compound	system	method	remark	Zn 2p3/2 binding energy (referenced to the vacuum level of the adsorbate-free surface, calibrated to one measured line) [eV]
am-InGaZnO4 with a surface OH concentration of 6.9 per nm²	surface Zn atom (bonded to 3 O, and to Cl of the adsorbate; 3.4 Å below the adsorbate-free surface's top heavy atom) beside intact adsorbed BCl3, surface coverage 0.86 nm⁻²	HSE06 ΔSCF on r²SCAN+rVV10 geometries	its lab check passed, but had no case like this; one small patch, and a learned potential made the glass; the surface is metastable, as it has a lower form; its calibration, in a metal, may not carry over; a bond of the surface opens	1026.47
hydroxylated wurtzite ZnO(0001) with a bridging OH density of 5.6 × 10¹⁴ cm⁻²	surface Zn atom (bonded to 3 O, and to S of the adsorbate; 1.3 Å below the adsorbate-free surface's top heavy atom; one of 2 alike) beside the adsorbed product of the step OH* + EtSH → SEt* + H2O, surface coverage 0.92 nm⁻²	PBEsol ΔSCF on r²SCAN+rVV10 geometries	its lab check passed, but had no case like this; the slab has an unscreened polarization field; the slab's own field lowers the top's lines by roughly 0.2 eV against the substrate's; its calibration, in a metal, may not carry over; the product may have lower forms	1024.40